crystal  theory  remark  result
α-cristobalite SiO2(101) with 4.9 Si-CH3 per nm²  HSE06//r2SCAN+rVV10  a thin slab's edges, which may be those of its other face  valence band maximum relative to the vacuum level -8.12 eV
bare rutile TiO2(110)  HSE06//r2SCAN+rVV10  this level lies at the slab's back; a thin slab's edges, which may be those of its other face  valence band maximum relative to the vacuum level -8.26 eV
Ge(111), with one H on each top Ge atom  r2SCAN+rVV10  a thin slab's edges, which may be those of its other face  valence band maximum relative to the vacuum level -4.54 eV; conduction band minimum relative to the vacuum level -3.74 eV
free-standing monolayer WSe2 (2H) under 2% biaxial compression  r2SCAN+rVV10  such values missed their lab check  valence band maximum relative to the vacuum level -5.26 eV